Compound  Symmetry  Functional  Result
CdHfAs2O8  I-4m2  MACE-MPA-0 (machine-learned potential)  second-order elastic constant C44 47.77 GPa
CsAuO  I4/mmm  r2SCAN+rVV10  second-order elastic constant C44 5.93 GPa; Poisson's ratio ν_H in the Hill approximation 0.332; isotropic aggregate V_P 2.461 km/s; isotropic aggregate V_S 1.234 km/s; Debye temperature from elastic constants 139.0 K
Ti3NbCN3  R3m  MACE-MPA-0 (machine-learned potential)  second-order elastic constant C44 190.8 GPa
Sn2Si3GeC4  P3m1  SevenNet-0 (machine-learned potential)  second-order elastic constant C44 10.40 GPa; maximum zone-centre vibrational frequency of the computational cell 745.1 cm⁻¹